Within GGA-PBEsol, the ruthenium nickel germanide RuNiGe2 (space group P21, No. 4) (-0.8% biaxial strain in the (010) plane) is found to have a cell volume per atom of 13 A^3/atom. ordered In0.5Ga0.5Se (space group P-3m1, No. 164) was studied in LDA, where its computed smallest direct gap equals 0.188 eV. Within GGA-PBE, the cadmium sulfide CdS (space group P63mc, No. 186) (at 1.5 GPa) is found to have a volume strain εV of -2.610 %. Within GGA-PBEsol, ordered Ge0.3Si0.7 (space group R3m, No. 160) (-0.8% biaxial strain in the (010) plane) is found to have a cell volume per atom of 21 A^3/atom.